DFT results

mBEEF run on CsRbSrSe2O8 (R3m) (remark: doubtful: it includes the strain energy of another functional's geometry) finished: formation energy referenced to the R-3m phases of Rb2SrSe2O8 and Cs2SrSe2O8 = 3.518 meV atom⁻¹